Calculated properties

compound	system	method	remark	initial-state O 1s binding-energy shift (relative to its element's mean in the defect-free film) [eV]	initial-state O 1s binding-energy shift (relative to the same atom without the defect) [eV]
low-density amorphous structure of InGaZnO₄ at 4.75 grams per cubic centimetre	O atom (bonded to 2 In and 2 Zn; 3.98 Å from the defect) at interstitial H (charge -1; as H on metal; nearest metals In at 1.9 Å, In at 2.1 Å, In at 2.8 Å, In at 2.8 Å and Zn at 2.9 Å)	r2SCAN	not checked against measurements; a learned potential made the glass; the structure isn't a minimum in HSE06; usually not the lowest form at this charge; without the cell's charged background, about 0.2 eV higher per unit of positive charge; with the core hole its sign may differ	-0.24	-0.20
amorphous multicomponent oxide with In, Ga and Zn cations in a mole ratio of 1:2:1	O atom (bonded to 1 In, 1 Ga and 1 Zn; 3.00 Å from the defect) at an O vacancy (charge +2; the missing O was bonded to 3 Ga; nearest metals Ga at 2.0 Å, Ga at 2.1 Å, Ga at 2.2 Å, Zn at 2.7 Å and Zn at 3.1 Å)	r2SCAN	not checked against measurements; a learned potential made the glass; without the cell's charged background, about 0.2 eV higher per unit of positive charge; with the core hole its sign may differ	-0.48	0.23
amorphous Ga₂O₃	O atom (bonded to 3 Ga; 3.98 Å from the defect) at an O vacancy holding one H (charge -1; as H on metal; the missing O was bonded to 3 Ga; nearest metals Ga at 1.7 Å, Ga at 1.9 Å, Ga at 2.2 Å, Ga at 2.7 Å and Ga at 3.2 Å)	r2SCAN	not checked against measurements; a learned potential made the glass; metals trap two of the electrons, and in HSE06 such forms are almost never as stable as charge +1; without the cell's charged background, about 0.2 eV higher per unit of positive charge; with the core hole its sign may differ	-0.45	0.00
amorphous multicomponent oxide with In, Ga and Zn cations in a mole ratio of 2:3:1	O atom (bonded to 2 In and 1 Zn; to 1 In, 1 Ga and 1 Zn without the defect; 2.45 Å from the defect) at an O vacancy holding two H (charge 0; as two H on metals; the missing O was bonded to 2 In, 1 Ga and 1 Zn; nearest metals In at 1.8 Å, Ga at 2.1 Å, Zn at 2.4 Å, In at 2.4 Å and In at 3.4 Å)	r2SCAN	not checked against measurements; a learned potential made the glass; with the core hole its sign may differ	-0.62	-0.17
amorphous multicomponent oxide with In, Ga and Zn cations in a mole ratio of 5:1:3	O atom (bonded to 1 In and 3 Zn; 3.45 Å from the defect) at an O vacancy holding two H (charge +2; as one H on metal and a hydroxyl; the missing O was bonded to 3 In and 1 Zn; nearest metals In at 2.0 Å, In at 2.5 Å, In at 2.6 Å, Zn at 2.6 Å and In at 3.6 Å)	r2SCAN	not checked against measurements; a learned potential made the glass; without the cell's charged background, about 0.2 eV higher per unit of positive charge; with the core hole its sign may differ	0.10	0.35
amorphous In-Ga oxide (In:Ga = 2:1)	O atom (neighbours Ga at 1.88 Å (which has 5 O), In at 2.05 Å (6 O), In at 2.18 Å (6 O); 2.75 Å from the defect) at interstitial H (charge -1; as H on metal; nearest metals Ga at 1.5 Å, Ga at 2.6 Å, Ga at 2.9 Å, In at 2.9 Å and In at 3.3 Å)	r2SCAN	not checked against measurements; a learned potential made the glass; usually not the lowest form at this charge; includes a lasting rearrangement of the glass; without the cell's charged background, about 0.2 eV higher per unit of positive charge; with the core hole its sign may differ	-0.85	-0.66
amorphous multicomponent oxide with In, Ga and Zn cations in a mole ratio of 2:1:1	O atom (bonded to 2 In and 2 Zn; 3.26 Å from the defect) at interstitial H (charge +1; as a hydroxyl; nearest metals Zn at 2.3 Å, Ga at 2.4 Å, Zn at 2.9 Å, Zn at 3.0 Å and In at 3.0 Å)	r2SCAN	not checked against measurements; a learned potential made the glass; the structure isn't a minimum in HSE06; without the cell's charged background, about 0.2 eV higher per unit of positive charge; with the core hole its sign may differ	0.16	0.08